First-principles data

CaMg2S3 (C2/c) / HSE / cell volume per atom: 19.4 Å³/atom
C<sub>10</sub>H<sub>12</sub>N<sub>2</sub> (Cc, #9), at 1 GPa / rVV10 (remark: doubtful: the cell isn't fully relaxed) / lowest zone-centre optic mode frequency (negative when imaginary): 27.26 cm-1